DFT results

At the DFT (PBE) level, a neutral B interstitial in HfZrCN in P4/mmm (32-atom cell) shows an average DOS within approximately ±0.4 eV of the Fermi level of 0.244 states/eV per atom.
According to DFT (PBE), a neutral O interstitial in PtTe2 in P-3m1 (27-atom cell) has an average DOS within approximately ±0.4 eV of the Fermi level of 0.347 states/eV per atom.
At the DFT (r2SCAN) level, a neutral interstitial lithium atom in Al₄GaCuO₈ in F4̄3m (28-atom cell) shows an average DOS within approximately ±0.4 eV of the Fermi level of 0.068 states/eV per atom.
According to DFT (PBEsol), Al₃Mg₂La in P6/mmm has an average DOS within approximately ±0.4 eV of the Fermi level of 0.483 states/eV per atom.
According to rev-vdW-DF2, TiYSi in P4/nmm has an average DOS within approximately ±0.4 eV of the Fermi level of 1.071 states/eV per atom.
At the PBE+D3(BJ) level, a neutral lead self-interstitial in PbAl₅Ba₅ in P6̄m2 (33-atom cell) shows an average DOS within approximately ±0.4 eV of the Fermi level of 0.454 states/eV per atom.
At the DFT-LDA level, a silicon substitutional on arsenic in ordered InP₀.₅As₀.₅ in R3̄m (14.3% Si) shows an average DOS within approximately ±0.4 eV of the Fermi level of 0.482 states/eV per atom.
At the DFT (PBEsol) level, a sulfur substitutional on arsenic in Cu₂SrAs₂ in P3̄m1 (8.33% S) shows an average DOS within approximately ±0.4 eV of the Fermi level of 0.620 states/eV per atom.
At the DFT (PBE) level, O substituting for N in TaWCN in Pmm2 (under -2% of biaxial strain in the (001) plane (on the ordered crystal's own axes), 12.5% O) shows an average DOS within approximately ±0.4 eV of the Fermi level of 0.086 states/eV per atom.
According to DFT (PBEsol), a neutral silicon antisite on the cobalt site in Ni₂CoSi₆ in C2/m (36-atom cell) has an average DOS within approximately ±0.4 eV of the Fermi level of 0.275 states/eV per atom.
At the DFT (PBEsol) level, a hafnium substitutional on zirconium in C15 V₂Zr (25% Hf) shows an average DOS within approximately ±0.4 eV of the Fermi level of 1.707 states/eV per atom.
At the DFT-LDA level, a neutral vacancy on the hafnium sublattice (site 1 of 2) in MoZrHfN₃ in P3m1 (48-atom cell) shows an average DOS within approximately ±0.4 eV of the Fermi level of 0.369 states/eV per atom.